1. In3W2Se7 (space group P-6): r²SCAN magnetic moment 0.00 μB/atom
2. Ni2Hf3S6 (space group P31m): r²SCAN magnetic moment 0.00 μB/atom
3. ZnAlGe2Te5 (space group P3m1): r2SCAN+rVV10 formation energy -0.21 eV/atom
4. NiPSe (0 0 1) surface (space group Pbca): r²SCAN adsorption energy of HCOO by r2SCAN -0.51 eV
5. inverse spinel manganese gallate (0 0 1) surface (space group P4_122): r2SCAN+U (remark: may be polar) surface energy 1.32 J/m2
6. CaTa2N2 (01-12) surface (space group R-3m): r²SCAN surface energy 1.82 J/m2
7. Cs3K2In(CN2)3 (space group P1): r2SCAN+rVV10 formation energy -0.50 eV/atom
8. Li2W5S12 (space group P2): r2SCAN+rVV10 magnetic moment 0.00 μB/atom
9. MgZnSnO4 (space group I-42d): HSE computed band gap 4.03 eV
10. CoIrN4I3 (space group Cmmm): r²SCAN density 2.84 g/cm³, energy above competing phases 163 meV/atom, cohesive energy 3.84 eV/atom
11. AcFe9Si4 (space group R-3m): r²SCAN (remark: the magnetic order is undecided) largest atomic moment 2.73 μB, magnetisation 0.00 T, size of the spin polarisation at Fermi level 0.00 %, lead of parallel spins over the best other order -2 meV per magnetic atom
12. rankinite (tricalcium disilicate): r²SCAN shear modulus 48 GPa, Young's modulus 123 GPa
13. NaTh2S3 (space group P6_3/mmc): r²SCAN shear modulus 30 GPa, Young's modulus 79 GPa
14. RbTmHfSe4 (space group P-1): HSE (remark: 4f levels left out) computed least direct gap 2.19 eV
15. Mg3HgSe4 (space group I-42m): r2SCAN+rVV10 formation energy -1.14 eV/atom
16. AgAu2In3O6 (space group C2/m): r2SCAN+rVV10 energy above competing phases 21 meV/atom
17. Cd9Te7Se2 (space group Cmc21): HSE computed least direct gap 1.52 eV
18. Ba3Mo2O6N2 (space group R-3m): HSE computed least direct gap 4.50 eV
19. ThNi2Ir3 (space group P6/mmm): r²SCAN volume 16.0 Å³/atom
20. 2H-silicon carbide (space group P6_3mc): QSGW with the vertex band gap by QSGW with the vertex 3.71 eV, least direct gap by QSGW with the vertex 5.51 eV [observed: band gap 3.3 eV (2H, 298 K, indirect, approximate); SiC (3C, F-43m): smallest direct gap 6.0 eV (298 K)]
21. BaCoGeO4 (space group P6_3): r2SCAN+U formation energy -2.20 eV/atom
22. Ca3Ta2O8 (space group I41/a): r²SCAN formation energy -3.31 eV/atom
23. Cd2OF2 (space group Ibca): r2SCAN+rVV10 volume 14.8 Å³/atom
24. ZnBe2S3 (space group Imm2): HSE complexity factor of the holes in HSE06 2.2, hole mass in HSE06, in the lightest direction 0.28 mₑ, hole mass in HSE06, in the heaviest direction 6.44 mₑ, least vertical distance from the holes' band to the next, near its edge, in HSE06 0.14 eV, assured complexity factor of the holes in HSE06 2.2, assured density-of-states mass of the holes in HSE06 1.02 mₑ
25. calcite-type gallium borate: r²SCAN electronic permittivity by r2SCAN 3.46
26. ordered Mg0.2Zn0.8MoAl2 (3 1 2) surface (space group I4/m): r²SCAN surface energy 1.92 J/m2
27. Mn2TiSi4O12 (space group P-1): r2SCAN+U+rVV10 volume 12.1 Å³/atom
28. Sr6HfZr2Ge2SiO18 (space group P-3): r²SCAN magnetic moment 0.00 μB/atom
29. Bi3CuO5 (0 0 1) surface (space group P2_1/m): r2SCAN+U+rVV10 ionization potential 4.49 eV
30. Co2Ga2GeSb (space group R3m): r²SCAN density 7.90 g/cm³, energy above competing phases 146 meV/atom, cohesive energy 3.62 eV/atom, states at Fermi level 0.60 per eV per atom
31. LiNdTi2O6 (space group Pmc2_1): the study of doping limits (r2SCAN, against HSE06's band edges) n-type doping limit below the conduction-band bottom 0.36 eV, p-type doping limit above the valence-band top 2.31 eV
32. Hf3PdSb7 (1 0 0) surface (space group Pnma): learned potential, on a structure that it relaxed and DFT didn't adsorption energy of H by a learned potential, on a structure that it relaxed and DFT didn't -0.11 eV, adsorption energy of N by a learned potential, on a structure that it relaxed and DFT didn't -0.54 eV, adsorption energy of H less that of N by a learned potential, on a structure that it relaxed and DFT didn't 0.42 eV